First-principles data

* tetragonal Ba<sub>3</sub>Cu<sub>2</sub>Sc<sub>2</sub>O<sub>5</sub>S<sub>2</sub> [I4/mmm], n-type conduction: HSE06 + spin-orbit coupling thermopower at 900 K for a doping level of 1e+18 cm⁻³ -544 uV/K, thermopower at 900 K for a doping level of 1e+19 cm⁻³ -348 uV/K, thermopower at 900 K for a doping level of 1e+20 cm⁻³ -165 uV/K, thermopower at 900 K for a doping level of 1e+21 cm⁻³ -100 uV/K
* orthorhombic MgCd<sub>2</sub>O<sub>3</sub> [Cmc2<sub>1</sub>], n-type conduction: r²SCAN + spin-orbit coupling thermopower at 900 K for a doping level of 1e+18 cm⁻³ -456 uV/K, thermopower at 900 K for a doping level of 1e+19 cm⁻³ -264 uV/K, thermopower at 900 K for a doping level of 1e+20 cm⁻³ -104 uV/K